formula, space group, method, formation energy from the elements [eV atom⁻¹]
MoPt2Co, No. 123, r²SCAN, -0.23
TiMo3CN3, No. 221, SevenNet-l3i5 (machine-learned potential), -0.47
Mg2IrPtCu4, No. 139, HSE06, -0.29
ZrSi2C3, Imm2, SCAN+rVV10, -0.15
Y2LaInO, P4/mmm, r2SCAN+D3(BJ)-ATM, -1.58
Mg3S2Se, No. 71, LDA, -1.41
Au2Ga2Te3Se, No. 5, PBEsol, -0.20
In3AlBi4, No. 115, r²SCAN, -0.05